formula, symmetry, case, functional, remark, result
"aqueous PAA + HF oxidation of the Si–Ge bond of SiH(GeH3)(OH)–GeH3, a SiGe cluster model", -, "3 further explicit waters, etchant at 1 mol/L, its parts already together, multistep oxidation", LC-ωPBE-D3(BJ)/SMD//B3LYP-D4, this method missed its lab check; the change with temperature is unreliable; ωB97M-V's barriers for Ge and SiGe are far above those from measured etch rates, log10 of the Eyring rate constant per bond (s⁻¹) at 80 °C and 1 M preassociated etchant -2.9
zircon-type hafnium silicate, -, "H in an interstitial position next to F on the O site, charge -1, spin 1/2, about C1 symmetry, nucleus: Si with 4 O at 1.62 to 1.63 Å, 2.98 Å from the atom with the most spin", DFT-HSE06, this charge is never the stable one; the isotropic part lacks core polarization, ²⁹Si principal hyperfine coupling constant (smallest in magnitude) -8.08 MHz; intermediate-magnitude principal value of the ²⁹Si hyperfine tensor -8.26 MHz; silicon-29 hyperfine interaction along the principal axis of strongest coupling -9.24 MHz
hydroxylated α-Al2O3(0001) (15.3 bridging OH/nm²), -, "F atom (in F4W; bonded to W; one of 4 alike) of the adsorbed product of the step O-H* + O-WF5* → (O)2WF4* + HF (earlier: WF6 binds at O-H and loses F as HF), coverage 0.73 per nm²", r2SCAN on r2SCAN+rVV10 geometries, the product may have lower forms, "atoms-in-molecules (AIM) charge on F in the ground state -0.62 e; Q_Bader of F (final state, incl. core-hole charge) 0.04 e; extra electrons in the adsorbate's Bader volumes with the core hole relative to the ground state (overestimate of charge transfer) 0.33; range of initial-state F 1s core-level shifts among like atoms (max − min) 0.20 eV"
In-Zn-O in the amorphous phase (In:Zn at. ratio 1:5), -, "Zn atom (bonded to 4 O; 2.74 Å from the defect) at interstitial H (charge -1; as a hydroxyl; nearest metals Zn at 2.4 Å, Zn at 2.4 Å, In at 2.6 Å, Zn at 2.7 Å and In at 2.9 Å)", DFT-r2SCAN, "such values missed their lab check; a learned potential made the glass; it may ionize in a larger cell; metals trap two of the electrons, and in HSE06 such forms are almost never as stable as charge +1", ⁶⁷Zn quadrupolar coupling constant C_Q 18.4 MHz; quadrupole asymmetry parameter η 0.32
polar Pca2₁ Hf0.5Zr0.5O2 containing Lu on 6.25% of cation sites together with compensating O-site vacancies on 1.56% of O sites, -, "(111) film at 0% biaxial strain, one quasi-random Hf15Zr15Lu2O63 cell, uniform polarization reversal with oxygen crossing the cation planes, through Pbcm", HSE06 on r2SCAN+rVV10 geometries, -, calculated band gap (at the transition state) 4.82 eV
gaseous GaCl2(Me-amd), -, "name: dichloro(N,N'-dimethylacetamidinato)gallium", G0W0@ωB97X-D3(BJ)//ωB97X-D3(BJ), not checked against measurements, "binding energy of occupied level 8, counted from the highest, with levels of like energy grouped 14.4 eV; binding energy of occupied level 9, counted from the highest, with levels of like energy grouped 14.4 eV; binding energy of occupied level 10, counted from the highest, with levels of like energy grouped 14.8 eV; binding energy of occupied level 11, counted from the highest, with levels of like energy grouped 15.1 eV; binding energy of occupied level 12, counted from the highest, with levels of like energy grouped 15.2 eV; binding energy of occupied level 13, counted from the highest, with levels of like energy grouped 15.4 eV"
boron nitride (BN), "F-43m, No. 216", "C on the N site next to Be on the B site, in its lowest form at each charge", DD-r2SCAN, not checked against measurements, (-1/0) CTL above the VBM 1.66 eV; ∂(ε(0/-1) − E_VBM)/∂P -1 meV/GPa; d[E_C − ε(0/-1)]/dP 5 meV/GPa
a-HfO2 surface at a coverage of 6.7 OH/nm², -, "band of the bend of OH bonded to two Hf (mixed with the antisymmetric Hf-O stretch of OH bonded to two Hf; the 5th highest in wavenumber of 5 such; one mode per cell) at the reacting site before the step O-HfCl3* + H2O → O-HfCl2(OH)* + HCl (earlier: HfCl4 binds at O-H and loses Cl as HCl), 1.2 nm² cell", r2SCAN+rVV10, "one small patch, and a learned potential made the glass", relative weight of the specified vibration in the band 73 %
gallium antimonide (GaSb), "F-43m, No. 216", "lattice Ga atom given an initial recoil energy, bonded to 4 Sb, 144-atom cell at 0 K, kicked along [-1 -0.72 0.65], 11° from pointing at a bonded neighbour, on a line that passes 0.5 Å from the Sb atom 2.6 Å ahead, one trajectory after a recoil of 15.7 eV", HSE06 on r2SCAN geometries, not checked against measurements, stored defect energy after relaxation 6.36 eV
magnesium oxide (MgO), -, "Mg vacancy defect next to Ti on the Mg site, charge -1, spin 1/2, about Cs symmetry, nucleus: O with 5 Mg at 2.10 to 2.13 Å and 1 Ti at 2.17 Å, 2.17 Å from the atom with the most spin", r2SCAN on HSE06 geometries, in a test radical the isotropic part was over 25% off the all-electron value, a_iso(¹⁷O) -1.49 MHz; anisotropic ¹⁷O hyperfine coupling constant b (A∥ = a + 2b) -2.28 MHz
wurtzite ZnO co-doped with Na (4.17% of cation sites) and Al (4.17% of cation sites), -, "stress-free, one quasi-random Zn44Na2Al2O48 cell, lowest unconstrained path found for polarization reversal in 48 formula units", DFT-r2SCAN, not checked against measurements, polarisation switching barrier 53.5 meV per formula unit
orthorhombic Hf0.5Zr0.5O2 between TiN(111) electrodes, -, N atom (bonded to 3 Ti at 2.13 to 2.16 Å and 2 Zr at 2.17 to 2.28 Å; 2.9 Å from the defect's centre; 1.3 Å outside the electrode's outer plane that the polarization points towards) at F on O's site (1.1 Å outside the electrode's outer plane that the polarization points towards) in a stack, r2SCAN ΔSCF, atoms' shifts narrowly missed their lab check; one small model of the interface; includes a wider rearrangement of the stack; atoms move off their sites; the stack's own moments are left out, "N 1s BE (vs. E_F, calibrated to one measured line) 396.85 eV; ΔBE of N 1s (reference: mean line inside the electrode, defect absent) -0.21 eV"
H2O2-induced oxidation in water of the Cd–Te linkage in a Cd(OH)(H2O)2–TeH cluster representing CdTe, -, "3 further explicit waters, etchant at 1 mol/L, a second alternative to the lowest path found, multistep oxidation", PBE0-D3(BJ)/SMD//B3LYP-D4, "this method missed its lab check; rough, as a constrained structure stands in for a saddle; the metal has fewer neighbors than in many solids, so may react far more easily than its film; the metal may hold too few waters; ωB97M-V's barriers on metals are below measured ones", "overall free-energy barrier ΔG‡ (25 °C, largest climb from the reactants or any earlier minimum) 94.6 kJ/mol"
beta-gallium(III) oxide, "C2/m, No. 12", "W on the Ga site, charge +1, spin 1, on the Ga site with 6 O at a mean 2.00 Å, about C1 symmetry, nucleus: Ga with 6 O at 1.91 to 2.13 Å, 3.13 Å from the atom with the most spin", DFT-HSE06, the isotropic part lacks core polarization, gallium-69 hyperfine parameter along the principal axis of weakest coupling 96.5 MHz; middle principal value of A(⁶⁹Ga) by magnitude 96.8 MHz; largest-magnitude principal value of the ⁶⁹Ga hyperfine tensor 101 MHz
O diffusion along the coincidence interface of Rh(111) with N-terminated wurtzite AlN(000-1), -, "matched at 4:3 surface cells, rotated by 30°, AlN strained by -0.1% and -0.1%", DFT-PBEsol, "the same calculation in r2SCAN missed its lab check; an idealized interface; metastable, as the host can rebuild around the defect", energy of O in the interstitial position above its ground-state configuration there 0.92 eV
bare β-Si3N4 (10-10) surface, -, "C atom (in C6H17HfN3; bonded to 3 H and N; 4.6 Å above the adsorbate-free surface's top heavy atom; one of 3 alike) of reacted Hf(NMe2)4 (split into C6H17HfN3 (on N and Si), H (on N) and C2H6N (on Si)), coverage 0.76 per nm²", r2SCAN ΔSCF on r2SCAN+rVV10 geometries, not checked against measurements; other products may be lower, "core-level C 1s binding-energy shift relative to C bonded to 3 H and N in gaseous Hf(NMe2)4, a mean over 8 such atoms 1.47 eV; initial-state contribution to the C 1s core-level binding-energy shift relative to C bonded to 3 H and N in gaseous Hf(NMe2)4, averaged over 8 such atoms 2.46 eV; final-state (screening) contribution to the C 1s core-level shift relative to C bonded to 3 H and N in gaseous Hf(NMe2)4, a mean over 8 such atoms -0.99 eV"